DFT results

Formula & Symmetry & Case & Theory & Seebeck coefficient at 600 K and a carrier concentration of 1e+18 cm⁻³ [uV/K] & Seebeck coefficient at 600 K and a carrier concentration of 1e+19 cm⁻³ [uV/K] & Seebeck coefficient at 600 K and a carrier concentration of 1e+20 cm⁻³ [uV/K] & Seebeck coefficient at 600 K and a carrier concentration of 1e+21 cm⁻³ [uV/K] \\
\hline
LiClO$_{4}$ & Pnma & p-type carriers & HSE06+SOC & 788 & 590 & 392 & 197 \\